Calculated properties

derived from HSE06, and from the study of doping limits (r²SCAN+rVV10, against HSE06's band edges) run on Ti3Sn2O8 (R-3m) finished: doping-limit window width = 0.81 eV